DFT results

- bare Co(0001), surface Co atom (bonded to H and 9 Co; level with the adsorbate-free surface's top heavy atom; one of 2 alike) beside the adsorbed product of the step AlHMe2 → AlMe2* + H*, coverage 1.19 per nm²: r²SCAN on r²SCAN+rVV10 geometries (remark: the product may have lower forms) Bader charge of Co (ground state) 0.06 e, Bader charge of Co (with the core hole, counting its charge) -0.05 e, local spin moment of Co (ground state) 1.83 μB, local spin moment of Co (with the core hole) 0.48 μB
- CoSi<sub>2</sub>(111) without adsorbates, its outer trilayer consisting of one Co plane between two Si planes, surface Co atom (bonded to 7 Si, and to Ru of the adsorbate; 0.7 Å below the adsorbate-free surface's top heavy atom) beside intact adsorbed RuO4, coverage 0.91 per nm²: r²SCAN on r²SCAN+rVV10 geometries (remark: partly dissociated, with a bond stretched by over 18%; may be in another magnetic state; at best metastable, as a reacted form is lower; a bond of the surface opens) Bader charge of Co (ground state) -0.91 e, Bader charge of Co (with the core hole, counting its charge) -0.72 e